Calculated properties

1. tetragonal BaO$_2$, strained +1.5% in shear between [110] and [001]: GW (G₀W₀@PBE) calculated smallest direct gap 3.930 eV
2. wurtzite ZnO (P6$_3$mc), (0001)-plane biaxial strain: -1.5%: GW (G₀W₀@PBE) calculated smallest direct gap 2.021 eV [experimental value: unstrained ZnO (P63mc): band gap 3.3 eV (298 K)]